At the r²SCAN on r²SCAN+rVV10 geometries level, a surface Rh atom (bonded to 9 Rh, and to Hf of the adsorbate; level with the adsorbate-free surface's top heavy atom) beside intact adsorbed HfCl4 on bare Rh(111) (coverage 1.01 per nm²) shows a net Bader charge of the rhodium atom in the ground state of -0.38 e and a net Bader charge of the core-ionized rhodium atom, core-hole charge included of -0.44 e.
At the r²SCAN+rVV10 level, one Rh adatom on free-standing monolayer h-BN with a four-atom hole (one N and its three neighbours) whose 6 rim atoms each carry one H (at its landing site) shows a QTAIM charge of Rh of 0.08 e, a Hirshfeld magnetic moment of Rh of 0.90 Bohr magnetons, a total magnetic moment of 1 Bohr magnetons, a minimum Rh–N distance of 2.14 angstrom and a minimum Rh–B distance of 2.21 angstrom.